Calculated properties

GGA-PBE predicts that tetragonal Cu2BC2 (space group I4/mmm) (on the lattice of Li2BC2) has a mean distance to the closest neighbouring atom of 1.711 Å and a ⟨d⟩ from the Cu site to its 5 NNs of 2.177 Å.
GGA-PBEsol gives half-Heusler NbCoSb (space group F-43m) (+2.4% biaxial strain in the (001) plane, other dimensions held) a lowest zone-centre optic mode frequency (negative when imaginary) of 171.0 cm^-1.
r²SCAN predicts that monoclinic ordered Sn0.0625Si0.25Ge0.6875 (space group Pm) (+2% biaxial strain in the (010) plane) has a strain energy of 9.274 meV atom⁻¹ and an average in-plane normal stress (+ tensile, − compressive) of 3.324 GPa.
r²SCAN gives monoclinic PdPt2NiSi4 (space group Pm) an a-axis lattice constant of 5.458 Å, a cell length b of 3.515 Å, a c of 5.943 Å, a density of 9.722 g cm⁻³, a mean distance to the closest neighbouring atom of 2.374 Å and a lattice parameter β (conventional cell) of 90.06 deg.
r²SCAN+rVV10 predicts that orthorhombic TiMo2TaS8 (space group Pmm2) has a theoretical band gap of 0.0 eV.
GGA-PBE gives hexagonal V5Hg3B (space group P63/mcm) an average volume per atom of 16 Å³ per atom.
r²SCAN+rVV10 predicts that hexagonal Mo2VReS8 (space group P-6m2) has a magnetic moment per atom of 0.1 μ_B/atom.
GGA-PBEsol gives monoclinic ZrS2 (zirconium(IV) sulfide) (space group P21/c) (+1.5% uniaxial strain along [001]) an a-axis lattice constant of 6.048 Å, a cell length b of 6.306 Å, a c of 6.394 Å, a density of 4.291 g cm⁻³, a mean distance to the closest neighbouring atom of 2.517 Å and a minimum distance from Zr to its nearest neighbors of 2.467 Å. In the lab, unstrained ZrS2 (C6 (CdI2 type), P-3m1) shows a density of 3.87 g/cm³ (298 K).
rev-vdW-DF2 gives a sheet of HfSe2 an ionization energy of 5.6 eV.
GGA-PBE predicts that wurtzite boron monophosphide has a Debye temperature (elastic) of 1066 K. As measured, BP (sphalerite, F-43m) has a Debye temperature of 980 K (approximate).
GGA-PBE gives monoclinic PdPt3Ge2Si2 (space group Pm) a density of 11.54 g cm⁻³, a mean distance to the closest neighbouring atom of 2.476 Å, an a-axis lattice constant of 5.806 Å, a cell length b of 3.627 Å, a c of 6.104 Å and a lattice parameter β (conventional cell) of 90.08 deg.
PBEsol+D3(BJ) gives α-quartz SiO2 (space group P3221) (remark: doubtful: it includes the strain energy of another functional's geometry) a formation energy from the elements of -2.9 eV per atom. Experimentally, it has a formation enthalpy of -911 kJ/mol (α-quartz, 298 K).
PET-OMat-S (machine-learned potential) predicts that trigonal Ta2NbMoCo8 (space group P3m1) has a formation energy from the elements of -0.1 eV per atom.
GGA-PBEsol gives CdZnTe2 (space group P3m1) (+1.5% uniaxial strain along [11-20]) a theoretical band gap of 0.7 eV.
MACE-MPA-0 (machine-learned potential) gives Mg5SeTe4 (space group R3m) a bulk modulus K of 39 GPa.
MACE-MPA-0 (machine-learned potential) gives orthorhombic NaCoF4 (space group Cmmm) (-0.5% biaxial strain in the (001) plane) a strain energy of 0.162 meV atom⁻¹ and an average in-plane normal stress (+ tensile, − compressive) of -0.372 GPa.